Computed values

Compound	Case	Functional	Remark	Bader net atomic charge of the reacting C at the saddle point [e]	Bader net atomic charge of the reacting H at the saddle point [e]
amorphous SiO2 with 4.1 OH per nm²	reaction [C4H9O3P]H* + RuO4 → [C4H9O3P]ORuO2(OH)* at a full inhibitor layer of butylphosphonic acid (bound by BuPO3H2 + OH* → PC4H10O3* + H2O; 3.4 per nm²), less one molecule per cell,, 1.45 nm² cell	r²SCAN+rVV10	one patch of a glass that a learned potential made; the slab has a lower form	-0.79	0.44